Calculated properties

| Crystal | Space group | System | Method | Remark | Result |
|---|---|---|---|---|---|
| rearranged form of amorphous SiO2 with F | - | one impact of a neutral 15 eV Ar atom, incidence ⊥ surface, F 0.56 Å off the incident axis at depth 1.4 Å, Si 0.92 Å off it at depth 2.3 Å, slab T = 0 K, depth from the top host atom (+ below, − above) | r²SCAN molecular dynamics | the total energy wasn't well conserved; one trajectory, not a mean; a learned potential made the glass | projectile kinetic energy at 1.3 fs 15.02 eV; projectile kinetic energy at 8.9 fs 14.89 eV; projectile kinetic energy at 16.7 fs 13.15 eV; projectile kinetic energy at 23.8 fs 7.21 eV; projectile kinetic energy at 27.8 fs 4.19 eV; projectile kinetic energy at 47.5 fs 1.44 eV |
| the reaction Al(CH3CH(CH2)CH3)F* → Al(CH3CH(CH2)CH3)* + F* on Al/Ir-terminated IrAl(110) | - | - | harmonic transition-state theory on rev-vdW-DF2 | this method missed its lab check on barriers | log10 of the forward rate constant in s⁻¹ at 200 °C 3.5; log10 of the forward rate constant in s⁻¹ at 300 °C 5.2; log10 of the forward rate constant in s⁻¹ at 400 °C 6.4; base-10 logarithm of the per-site reverse rate constant in s⁻¹ at 300 °C and unit coverages 12.0 |
| oxygen vacancy near the a-HfO₂/a-InGa₃Zn₂O₈ interface | - | 5.0 Å from interface 1 in a-InGa₃Zn₂O₈, coordinated by 2 Ga and 1 Zn | r²SCAN | one site in one model; shallow levels aren't counted; includes a wider rearrangement of the stack; a lower structure may be missing | thermodynamically stable charge state for all Fermi levels in the gap of amorphous InGa₃Zn₂O₈ 2 e |
| gaseous bis(ethylcyclopentadienyl)ruthenium (Ru(EtCp)2) | - | C atom (bonded to 2 H and 2 C; one of 2 alike), isolated molecular species | HSE06 ΔSCF on r²SCAN+rVV10 geometries | its lab check passed, but lacked some of these elements | C 1s core-electron binding energy (CEBE) relative to vacuum after calibration to a single measured line 290.46 eV; ΔBE(C 1s) vs. gas-phase CH₄ (reference C bonded to 4 H) -0.38 eV |
| Cl-covered Si(001)-2×1 | - | band of the Ge-Cl stretch of Cl bonded to Ge (one mode per cell) at the reacting site before the step SiCl2(g) + Cl* → SiCl3* (at a surface Ge atom next to Si), 2.4 nm² cell | GGA-PBEsol | - | mean length of the bonds involved in the stretch 2.167 Å |
| reaction CCHCHO* + O* → CCHCO* + OH* on the Ru(0001) surface | - | - | harmonic transition-state theory on RPBE//rev-vdW-DF2 | - | log10 of the site-normalized forward rate constant in s⁻¹ at unit coverages, 200 °C -4.8; log10 of the site-normalized forward rate constant in s⁻¹ at unit coverages, 300 °C -1.7; log10 of the site-normalized forward rate constant in s⁻¹ at unit coverages, 400 °C 0.5; base-10 logarithm of the per-site reverse rate constant in s⁻¹ at 300 °C and unit coverages 3.3 |
| the reactant complex of the gas-phase protolysis Ir(EtCp)(cod) + CH3OH → Ir(CH3O)(cod) + EtCpH | - | singlet; EtCpH: 1-ethylcyclopentadiene, cod: 1,5-cyclooctadiene | PW6B95-D3(BJ)//ωB97X-D3(BJ) | not checked against measurements | 298 K enthalpy referenced to the isolated reactants -26.6 kJ mol⁻¹ |
| Hf-doped wurtzite Al₀.₆₇Sc₀.₃₃N with Hf on 12.5% of cation sites and charge-compensating vacancies on 4.17% of cation sites | - | zero external stress, random alloy modelled by one Al₂₄Sc₁₆Hf₆N₄₈ SQS | DFT-LDA | not checked against measurements | a-axis lattice constant 3.385 Å; lattice constant c 4.636 Å |
| *SiClN(CH₃)₂ → *N(CH₃)₂ + *SiCl on the Si-terminated (111) facet of CoSi₂ | - | - | harmonic transition-state theory on rev-vdW-DF2 | this method missed its lab check on barriers | log10 of the forward rate constant in s⁻¹ at 200 °C 7.9; log10 of the forward rate constant in s⁻¹ at 300 °C 8.8; log10 of the forward rate constant in s⁻¹ at 400 °C 9.4; base-10 logarithm of the per-site reverse rate constant in s⁻¹ at 300 °C and unit coverages 9.8 |
| interstitial carbon close to the interface of SiO₂ with the (11̄00) face of 4H-SiC | - | 0.1 Å into the amorphous SiO2 from interface 1, bonded to 1 C + 1 O + 1 Si at charge +2, bonded to 1 C + 3 Si at charge -2 | TASK | one site in one model; includes a wider rearrangement of the stack; the same calculation in HSE06 missed its lab check | (+2/0) charge transition level above the VBM of 4H-SiC 0.45 eV; (0/-1) charge transition level above the VBM of 4H-SiC 2.58 eV |
| amorphous GaZnO_x (Ga/Zn = 2/1) | - | Ga atom (bonded to 4 O; 3.76 Å from the defect) at an O vacancy holding one H (charge -1; as H on metal; the missing O was bonded to 2 Ga and 1 Zn; nearest metals Ga at 1.3 Å, Ga at 2.0 Å, Zn at 2.1 Å, Ga at 3.1 Å and Ga at 3.3 Å) | r²SCAN | such values missed their lab check; a learned potential made the glass; metals trap two of the electrons, and in HSE06 such forms are almost never as stable as charge +1 | C_Q(⁷¹Ga) 21.8 MHz; electric field gradient asymmetry parameter 0.85 |
| zinc-blende InP | F-43m | B on P's site, charge -2, no free-carrier scattering, 1e20 defects/cm³ | PBEsol (partly with r²SCAN force constants) + T-matrix and Boltzmann transport | the same calculation in r2SCAN missed its lab check on dopants that give free carriers; the defect's scattering is probably a little low | average defect scattering rate of 0.5 THz phonons from the force-constant difference alone 0.0079 ns⁻¹; average defect scattering rate of 1 THz phonons from the force-constant difference alone 0.28 ns⁻¹; average defect scattering rate of 1.5 THz phonons from the force-constant difference alone 12 ns⁻¹; average defect scattering rate of 2 THz phonons from the force-constant difference alone 51 ns⁻¹; average defect scattering rate of 3 THz phonons from the force-constant difference alone 5.5 ns⁻¹ |